Ti₂PtNiGe₂ in R3m, No. 160, ε_[0001] = -1%, uniaxial by SevenNet-l3i5 (machine-learned potential) => ΔE vs. the undeformed cell 0.756 meV/atom, uniaxial stress (+ tensile, − compressive) -1.462 GPa
ordered Sc₀.₇₅Ga₀.₂₅N in Cmmm, No. 65, (010) in-plane biaxial strain of -0.5% by SOGGA => ΔE vs. the undeformed cell 0.744 meV/atom, direction-averaged in-plane stress σ_ip (positive for tension) -2.097 GPa
Na₂PbHgCl₆ in R3, No. 146, ε_[11̄00] = +0.75%, uniaxial by DFT (LDA) => ΔE vs. the undeformed cell 0.065 meV/atom, uniaxial stress (+ tensile, − compressive) 0.110 GPa
Bi₂In₂S₅O in P1, No. 1, (010) in-plane biaxial strain of -0.75% by DFT-r2SCAN => ΔE vs. the undeformed cell 0.781 meV/atom, direction-averaged in-plane stress σ_ip (positive for tension) -0.716 GPa
CsKCd₂SPo₂ in Cm, No. 8, (001) in-plane biaxial strain of +2.4% by DFT-r2SCAN => ΔE vs. the undeformed cell 4.036 meV/atom, direction-averaged in-plane stress σ_ip (positive for tension) 0.699 GPa
Ti₄Ta₄CrMo in P1̄, No. 2, (001) in-plane biaxial strain of -3.6% by PET-MAD-S 1.6 (machine-learned potential) => ΔE vs. the undeformed cell 30.22 meV/atom, direction-averaged in-plane stress σ_ip (positive for tension) -8.364 GPa
ZnAs in Pbca, -1.6% uniaxial strain along [010] by DFT-r2SCAN => ΔE vs. the undeformed cell 1.927 meV/atom, uniaxial stress (+ tensile, − compressive) -1.997 GPa
AsSeCl in P3m1, +3% biaxial strain in the (0001) plane by DFT (LDA) => ΔE vs. the undeformed cell 12.64 meV/atom, direction-averaged in-plane stress σ_ip (positive for tension) 2.928 GPa
BaSiN2 in I-42d, +0.8% biaxial strain in the (110) plane by DFT-PBEsol => ΔE vs. the undeformed cell 0.793 meV/atom, direction-averaged in-plane stress σ_ip (positive for tension) 1.107 GPa
RbK3Na2As2 in P3m1, -1% uniaxial strain along [11-20] by vdW-DF-cx => ΔE vs. the undeformed cell 0.303 meV/atom, uniaxial stress (+ tensile, − compressive) -0.292 GPa
SbS₂ in C2/m, No. 12, +1% biaxial strain in (001), no Poisson relaxation by SCAN+rVV10 => ΔE vs. the undeformed cell 1.325 meV/atom, direction-averaged in-plane stress σ_ip (positive for tension) 1.008 GPa
MnCo in Pmma, No. 51, (001) in-plane biaxial strain of +1% by MEAM (force field) => ΔE vs. the undeformed cell 1.713 meV/atom, direction-averaged in-plane stress σ_ip (positive for tension) 2.404 GPa
rutile-type SiO₂, -3% [100] uniaxial strain, lateral dimensions fixed by PET-OMAD-S+D3(BJ) (machine-learned potential) => ΔE vs. the undeformed cell 9.962 meV/atom, uniaxial stress (+ tensile, − compressive) -14.27 GPa
ordered ZnSn₀.₅Si₀.₅O₃ in R3, No. 146, +3.6% biaxial strain in (112̄0), no Poisson relaxation by DFT-r2SCAN => ΔE vs. the undeformed cell 37.08 meV/atom, direction-averaged in-plane stress σ_ip (positive for tension) 15.41 GPa
CaPtPb₂O₆ in Cmmm, No. 65, ε_[100] = +3%, uniaxial by DFT-HSE06 => ΔE vs. the undeformed cell 7.450 meV/atom, uniaxial stress (+ tensile, − compressive) 5.773 GPa
In₂SnS in I4̄2d, No. 122, ε_[110] = +1.5%, uniaxial by DFT-HSE06 => ΔE vs. the undeformed cell 1.368 meV/atom, uniaxial stress (+ tensile, − compressive) 0.913 GPa
Mg₂CdHg₄S₇ in R3m, No. 160, (0001) in-plane biaxial strain of +1.5% by r2SCAN-L => ΔE vs. the undeformed cell 2.820 meV/atom, direction-averaged in-plane stress σ_ip (positive for tension) 1.336 GPa
SrCuO₆I in P312, No. 149, ε_[11̄00] = +1.5%, uniaxial by SevenNet-0+D3(BJ) (machine-learned potential) => ΔE vs. the undeformed cell 0.790 meV/atom, uniaxial stress (+ tensile, − compressive) 1.250 GPa
CdZn2STe2 in I-4m2, -1.5% uniaxial strain along [001] by DFT-PBEsol => ΔE vs. the undeformed cell 0.673 meV/atom, uniaxial stress (+ tensile, − compressive) -0.530 GPa
ordered Cd₀.₇₅Hg₀.₂₅S₀.₅Se₀.₅ in R3m, No. 160, +3.38% [0001]/[112̄0] shear strain by DFT (LDA) => ΔE vs. the undeformed cell 1.328 meV/atom, shearing stress 0.483 GPa
NbP₂ in C2/m, No. 12, +1% biaxial strain in (001), no Poisson relaxation by HSEsol => ΔE vs. the undeformed cell 4.218 meV/atom, direction-averaged in-plane stress σ_ip (positive for tension) 4.262 GPa
Sc₂AlN₃ in I4/mmm, No. 139, ε_[001] = +1.5%, uniaxial by SCAN => ΔE vs. the undeformed cell 2.270 meV/atom, uniaxial stress (+ tensile, − compressive) 4.594 GPa
Zn₂Ga₂O₅ in R3m, No. 160, (101̄0) in-plane biaxial strain of -3% by MACE-MPA-0 (machine-learned potential) => ΔE vs. the undeformed cell 12.83 meV/atom, direction-averaged in-plane stress σ_ip (positive for tension) -6.002 GPa
Sr₄SnTe₅ in I4/mmm, No. 139, +1.5% [001] uniaxial strain, lateral dimensions fixed by DFT-r2SCAN => ΔE vs. the undeformed cell 2.083 meV/atom, uniaxial stress (+ tensile, − compressive) 1.172 GPa
ordered Ge₀.₅Si₃.₅C in R3m, No. 160, -3% biaxial strain in (0001), no Poisson relaxation by PET-MAD-S 1.6 (machine-learned potential) => ΔE vs. the undeformed cell 22.42 meV/atom, direction-averaged in-plane stress σ_ip (positive for tension) -7.704 GPa
TlPF₆ in R3̄m, No. 166, (0001) in-plane biaxial strain of +1.6% by PET-OMat-S (machine-learned potential) => ΔE vs. the undeformed cell 0.668 meV/atom, direction-averaged in-plane stress σ_ip (positive for tension) 0.399 GPa
litharge (PbO), ε_[001] = +1.5%, uniaxial by r2SCAN+rVV10 (remark: doubtful: the pseudopotential, basis or grid may have caused an error) => ΔE vs. the undeformed cell 0.051 meV/atom, uniaxial stress (+ tensile, − compressive) 0.276 GPa
wurtzite MgTe, (0001) in-plane biaxial strain of -0.75% by DFT-r2SCAN => ΔE vs. the undeformed cell 0.806 meV/atom, direction-averaged in-plane stress σ_ip (positive for tension) -0.520 GPa
Sc₆WO₁₂ in R3̄, No. 148, +1.8% [11̄00]/[0001] shear strain by DFT-PBEsol => ΔE vs. the undeformed cell 1.081 meV/atom, shearing stress 1.722 GPa
CdHg₅Te₆ in P3m1, No. 156, ε_[0001] = +0.8%, uniaxial by Stillinger-Weber (force field) => ΔE vs. the undeformed cell 0.326 meV/atom, uniaxial stress (+ tensile, − compressive) 0.409 GPa
4H-Ag in P63/mmc, +2% biaxial strain in the (0001) plane by GFN1-xTB (tight binding) => ΔE vs. the undeformed cell 5.242 meV/atom, direction-averaged in-plane stress σ_ip (positive for tension) 2.225 GPa
InAlWO₆ in P3̄1c, No. 163, (0001) in-plane biaxial strain of +3% by MACE-MPA-0 (machine-learned potential) => ΔE vs. the undeformed cell 20.78 meV/atom, direction-averaged in-plane stress σ_ip (positive for tension) 9.347 GPa